Computed values

| formula | space group | theory | remark | magnetic moment [μB/atom] |
|---|---|---|---|---|
| Li2BeO2 | No. 43 | DFT (r2SCAN) | - | 0.00 |
| ZrI2Br | C2/m | hybrid DFT (HSE06) | - | 0.00 |
| LaFeReO6 | No. 1 | DFT (r2SCAN) | - | 0.44 |
| Zr2NBr2 | No. 164 | rev-vdW-DF2 | - | 0.00 |
| LiInSn2 | No. 96 | DFT (r2SCAN) | - | 0.00 |
| Fr2TlBr5 | No. 123 | DFT (r2SCAN) | - | 0.00 |
| CaRh2In | Fm-3m | DFT (r2SCAN) | - | 0.00 |
| Co3O5(OH) | Pmn21 | DFT (r2SCAN) | - | 0.20 |
| GdCuAl2 | No. 166 | DFT (r2SCAN) | - | 1.92 |
| Na5Mn3O8 | No. 1 | r²SCAN+U | - | 0.00 |
| TaCoIr4 | Amm2 | DFT-PBE | - | 0.19 |
| Rb2Al2Se3S | No. 5 | HSEsol | - | 0.00 |
| CsPbSb | No. 115 | r²SCAN+rVV10 | - | 0.00 |
| lithium nickelate (LiNiO2) | No. 13 | PBE+U | - | 0.25 |
| RbAlSiS4 | No. 82 | DFT (r2SCAN) | - | 0.00 |
| delta-Ni2Al3 | No. 164 | DFT-PBE | - | 0.00 |
| NiSb2Si2O10 | No. 2 | r²SCAN+U | the magnetic order is undecided | 0.00 |
| CsTl2NbS4 | No. 121 | r²SCAN+rVV10 | - | 0.00 |
| Li2Ni4Al3Sn | No. 160 | DFT (r2SCAN) | - | 0.00 |
| Mg7Fe3O10 | No. 2 | r²SCAN+U | - | 0.00 |
| MnVO3(SO4) | No. 4 | r²SCAN+U+rVV10 | the magnetic order is undecided | 0.40 |
| Nd2Dy4O9 | Cm | DFT (r2SCAN) | 4f moments left out | 0.00 |
| V2PO4F | No. 9 | DFT (r2SCAN) | - | 0.00 |
| CsAgF5 | No. 4 | r²SCAN+rVV10 | - | 0.00 |